Simulation summary

When As1 Cu1 Rh1 Sb1 (P3m1, trigonal) is calculated with PET-OMat-S (machine-learned potential), the elastic modulus C44 is 12.87 GPa, the Poisson's ratio (Hill) is 0.415, the longitudinal sound velocity vl (polycrystalline) is 3.906 km/s, the vt (polycrystal) is 1.487 km/s and the Debye temperature ΘD from the average sound velocity is 190.8 K.

We ran PBE on Ba1 O6 S1 Si1 (F4̄3m, cubic) and found that its formation energy is -1.2 eV/atom.

When ordered Zn₂Ge₀.₅Si₀.₅O₄ (I4̄, tetragonal) (+4.5% uniaxial strain along [100], other dimensions held) is calculated with PBE (remark: doubtful), the orientationally averaged effective hole mass (harmonic average) is 4.866 m₀.

When ordered In₀.₅Al₀.₅As₀.₅P₀.₅ (P3m1, trigonal) is calculated with r²SCAN, the mean atomic volume is 24 Å³/atom.